Calculated properties

r²SCAN+rVV10 predicts that the band of the torsion of CH3 bonded to N (3 modes per cell) at the reacting site before the step O-Hf(C5H5)(NMe2)2* → O-HfH(C5H5)(NMe2)* + MeN=CH2 (earlier: HfCp(NMe2)3 binds at O-H and loses NMe2 as HNMe2) on α-cristobalite SiO2(101) surface with 4.9 single silanol groups per nm² (1.6 nm² cell) (remark: such values missed their lab check in r2SCAN+rVV10; less sure, as it couples to atoms that were held) has a harmonic wavenumber of the lowest mode in the band of 302 cm⁻¹, a highest harmonic normal-mode frequency within the band of 346 cm⁻¹, a harmonic vibrational wavenumber for light polarised along the surface normal of 336 cm⁻¹ and a harmonic wavenumber for an electric field parallel to the surface of 310 cm⁻¹.

r²SCAN+rVV10 gives the band of the rock of SiH3 bonded to Si (mixed with the rock of SiH2 bonded to two Si; 2 modes per cell) at the reacting site before the step Si2H5* → SiH* + SiH4(g) (at two bonded surface atoms (Si-Si2H5 and Si-H)) on otherwise H-covered Si(110) (1.3 nm² cell) a harmonic wavenumber of the lowest mode in the band of 502 cm⁻¹, a highest harmonic normal-mode frequency within the band of 519 cm⁻¹, a harmonic vibrational wavenumber for light polarised along the surface normal of 502 cm⁻¹ and a harmonic wavenumber for an electric field parallel to the surface of 514 cm⁻¹.

r²SCAN+rVV10 gives the band of the antisymmetric deformation of CH3 bonded to N (12 modes per cell) at the reacting site after the step N-H* + Hf(NMe2)4 → N-Hf(NMe2)3* + HNMe2 on AlN(10-10), with one NH2 on each top Al and one H on each top N (0.9 nm² cell) (remark: noisy force constants; the product may have lower forms) a harmonic wavenumber of the lowest mode in the band of 1452 cm⁻¹, a highest harmonic normal-mode frequency within the band of 1506 cm⁻¹, a harmonic vibrational wavenumber for light polarised along the surface normal of 1479 cm⁻¹ and a harmonic wavenumber for an electric field parallel to the surface of 1472 cm⁻¹.

r²SCAN+rVV10 gives the band of the bend of OH bonded to two Al (the 3rd highest in wavenumber of 4 such; 2 modes per cell) at the reacting site before the step O-H* + SiMe3Cl → O-SiMe3* + HCl on hydroxylated α-Al2O3(0001) (15.3 bridging OH/nm²) (1.4 nm² cell) (remark: such values missed their lab check in r2SCAN+rVV10; less sure, as it couples to atoms that were held) a harmonic wavenumber of the lowest mode in the band of 805 cm⁻¹ and a highest harmonic normal-mode frequency within the band of 815 cm⁻¹.

r²SCAN+rVV10 gives the band of the scissor of NH2 bonded to Si (2 modes per cell) at the reacting site after the step N-H* + Si(nPr)Cl3 → N-Si(nPr)Cl2* + HCl on β-Si3N4(0001) functionalized with NH2 at 6.0/nm² and NH at 6.0/nm² (1.5 nm² cell) (remark: such values missed their lab check in r2SCAN+rVV10; the product may have lower forms) a harmonic wavenumber of the lowest mode in the band of 1528 cm⁻¹ and a highest harmonic normal-mode frequency within the band of 1533 cm⁻¹.

r²SCAN+rVV10 gives the band of the scissor of SiH2 bonded to two Ge (2 modes per cell) at the reacting site before the step H* + H* → H2(g) (with both atoms from the first of two neighbouring top atoms that aren't dimerised (SiH-H and SiH-H); each site atom also has an outer H) on H-covered Ge(001)-2×1, with its top layer of Si (2.6 nm² cell) a harmonic wavenumber of the lowest mode in the band of 897 cm⁻¹, a highest harmonic normal-mode frequency within the band of 914 cm⁻¹, a harmonic vibrational wavenumber for light polarised along the surface normal of 914 cm⁻¹ and a harmonic wavenumber for an electric field parallel to the surface of 897 cm⁻¹.